DFT results

We ran r2SCAN+rVV10 on a surface Ni atom (bonded to H, 6 Al and 4 Ni, and to Ge of the adsorbate; level with the adsorbate-free surface's top heavy atom; one of 2 alike) beside reacted GeH4 (split into GeH3 (on Ni) and H (on Ni)) on bare NiAl(110) (coverage 1.08 per nm²) (remark: other products may be lower) and found that its r(Ni-H) is 1.60 Å, its smallest bond length d(Ni–Al) is 2.49 Å, its distance from Ni to its farthest bonded Al neighbor is 2.57 Å, its shortest Ni–Ni bond length is 2.87 Å, its maximum bond distance r_max(Ni–Ni) is 2.93 Å and its Ni–Ge bond length to the adsorbate is 2.43 Å.
We ran r2SCAN+rVV10 on a surface Ni atom (bonded to H and 4 Si, and to Al of the adsorbate; 0.1 Å above the adsorbate-free surface's top heavy atom) beside reacted AlHMe2 (split into CH4Al (on Ni and Si) and CH3 (on Si)) on clean NiSi(010) (Pnma setting, b the shortest axis) (coverage 0.89 × 10¹⁴ cm⁻²) (remark: the thin slab distorts; the surface is metastable, as it has a lower form; other products may be lower) and found that its r(Ni-H) is 1.53 Å, its smallest bond length d(Ni–Si) is 2.26 Å, its distance from Ni to its farthest bonded Si neighbor is 2.38 Å and its Ni–Al bond length to the adsorbate is 2.54 Å.